compound, space group, case, functional, remark, result, experiment
BaP2Sn2(001) surface, "P42mc, tetragonal", -, r²SCAN, may be polar, surface energy 0.56 J m⁻², -
Mg2O8Te3, "C2/c, monoclinic", -, AMSET (on r2SCAN's bands), -, electron mobility in the photodiode 4.8 cm2/V·s; photodiode hole mobility μh 6.7 cm2/V·s, -
K3Se3Ti, "C2/m, monoclinic", -, r2SCAN+rVV10, -, mean atomic volume 31.4 Å³/atom, -
Mo3Ti, "Immm, orthorhombic", -, r²SCAN, -, E_f -0.13 eV/atom, -
Cd5OS4, "I-4, tetragonal", "temperature: 600, bands: hse06, carriers: electrons, doping: 19", strained cells' stresses (r2SCAN+rVV10), -, longitudinal elastic constant cl (input to AMSET) 91 GPa, -
O10Sn4Ti, "P-1, triclinic", -, HSE06, -, Nv*K* for holes (HSE06) 0.9; hole mass mh along the lowest-mass direction with the HSE06 hybrid functional 1.50 mₑ; HSE06-calculated hole mass mh along the highest-mass direction 2.19 mₑ; HSE06 minimum direct VB1–VB2 splitting near the VBM 0.06 eV; assured HSE06 complexity factor for holes 0.9; assured DOS mass md* for holes from HSE06 1.60 mₑ, -
BaInGeF, P4/nmm, -, HSE06, -, E_f -1.74 eV/atom, -
C4O3Zr8, "C2/m, monoclinic", -, r²SCAN, -, ρ 6.80 g/cm³; E_hull (compound itself excluded from the hull) 50 meV atom⁻¹; cohesive energy (E_coh) 7.35 eV/atom; density of states at the Fermi level 0.34 per eV per atom, -
FOTm, "P21/c, monoclinic", -, r²SCAN, -, E_f -4.31 eV/atom, -
La2N3W, "C2/c, monoclinic", temperature: 300, Boltzmann equation in r2SCAN, "without scattering by electrons; metallic, and in good metals electrons carry most of the heat; the lattice part leaves out scattering by electrons, so may be too high", isotropic average of the lattice thermal conductivity at 300 K at the r2SCAN level 6.07 W m-1 K-1; minimum principal component of κph(300 K) from the BTE at the r²SCAN level 5.48 W m-1 K-1; κL anisotropy (max/min) at 300 K from the r²SCAN phonon BTE 1.19, -
Li5Mg2Ag5, C2/m, (20-3) surface, r²SCAN, -, surface energy 0.76 J m⁻², -
Ba3O9Sc4, "R-3, rhombohedral", -, r²SCAN, -, ρ 5.30 g/cm³; E_hull (compound itself excluded from the hull) -15 meV atom⁻¹; cohesive energy (E_coh) 6.51 eV/atom, -
Mg2Mn3O8, "C2/m, monoclinic", -, r2SCAN+U, -, bulk elastic modulus 140 GPa, -
cubic BiRb3(111) surface, -, -, r2SCAN+rVV10, -, ionization potential (IP) 2.05 eV, -
Pd3Se2, R32, (01-12) surface, r²SCAN, -, surface energy 0.75 J m⁻², -
Ba(N3)Cl, P21/m, -, r2SCANh, without LO-TO splitting, highest-frequency Γ mode without LO–TO splitting 2169 1/cm, -
Ca3Lu4O9(10-17) surface, "R3, rhombohedral", -, r²SCAN, may be polar, surface energy 1.32 J m⁻², -
InS3Sb(100) surface, "P21/m, monoclinic", -, r2SCAN+rVV10, -, ionization potential (IP) 5.74 eV, -
Pd7Se2, "P21/c, monoclinic", -, r2SCAN+rVV10, -, elastic shear modulus 36 GPa; E 100 GPa, -
Ag3Ba2Bi4Li, "P4mm, tetragonal", -, "Meep, on r2SCAN", -, extinction ratio of the wire grid at 365 nm 25.8 dB; transmission of the wire grid at 365 nm 66 %, -
CaMn2SnO6, R3, -, r2SCAN+U, -, ρ 5.21 g/cm³; E_hull (compound itself excluded from the hull) 58 meV atom⁻¹, -
ordered Ga0.5Al0.5As0.5P0.5, "R3m, rhombohedral", -, HSE06, -, mean atomic volume 21.7 Å³/atom, -
ZnSnAs2, I-42d, temperature: 300, "Boltzmann equation in PET-MAD, on a structure that the potential relaxed and DFT didn't", -, "wave-like tunneling fraction of κL at 300 K from the Boltzmann transport equation with a machine learning potential 1.26 %; four-phonon scattering fraction for heat-carrying phonons at 300 K (BTE, MLIP) 10.0 %; MLIP-BTE mean free path Λ50 at 50% thermal conductivity accumulation at 300 K 204.5 nm; lattice contribution to the a-axis thermal conductivity at 300 K (MLFF + BTE) 18.34 W m-1 K-1; BTE-calculated LTC along the b axis at 300 K using a machine-learning force field (MLFF) 18.34 W m-1 K-1; c-axis κ_lat at 300 K from Boltzmann transport with a machine-learned force field 17.72 W m-1 K-1", "thermal conductivity = 15 W/(m K) (chalcopyrite, 300 K), thermal conductivity = 7.4 W/(m K) (298 K)"
LaSnO, P4/nmm, (201) surface, r²SCAN, -, surface energy 0.71 J m⁻², -
As2OSr4(101) surface, "I4/mmm, tetragonal", -, r²SCAN, -, surface energy 0.66 J m⁻², -
CClLa2, "R-3m, rhombohedral", -, r²SCAN, -, E_f -1.26 eV/atom, -
N5ScTi4(310) surface, "I4/m, tetragonal", -, r²SCAN, -, surface energy 1.46 J m⁻², -
Cu3In, P63/mmc, -, r²SCAN, -, photon-energy span of the hyperbolic band 0.00 eV; chroma 28; lightness index L* 81; a* (CIE 1976 L*a*b*) 22; CIE 1976 colour parameter b* 16; smallest principal value of ħω_p 8.17 eV, -
ZrNbRh6, Fm-3m, spin-orbit: if heavy, r²SCAN, -, "r2SCAN square-wire resistivity ρ (w = 8 nm, T = 300 K, any SOC correction included) 18.1 μΩ-cm", -
Th3P4-type Nd3S4, -, -, "r2SCAN, Reuss's bound at 300 K", -, "BR (300 K, r2SCAN) 76.6 GPa", -
beta′-MoO3, -, -, r2SCAN+U, without LO-TO splitting, highest-frequency Γ mode without LO–TO splitting 1029 1/cm, "MoO3 (Pnma): highest zone-centre phonon = 996 cm⁻¹ (298 K, b_u Mo-O stretch, infrared)"
AsCoNa, "P4/nmm, tetragonal", -, r2SCAN+rVV10, -, ρ 5.06 g/cm³; E_hull (compound itself excluded from the hull) 22 meV atom⁻¹; cohesive energy (E_coh) 3.38 eV/atom; density of states at the Fermi level 0.64 per eV per atom, -